First-principles data

non-crystalline InGaZnO$_{4}$ formed by cooling at 3 kelvin per picosecond, O atom (neighbours Ga at 1.82 Å (which has 4 O), Zn at 2.04 Å (4 O), In at 2.14 Å (6 O), Zn at 2.24 Å (4 O)), defect-free, quenched sample 3, 1 eV broadening, energy scale calibrated to ZnO's measured peak / r2SCAN with half a core hole (remark: not checked against measurements; a learned potential made the glass) / oxygen K-edge photoabsorption cross section at peak 1 of 2 1.35 Mb / O K-edge absorption cross section at the 2nd of 2 peaks 0.64 Mb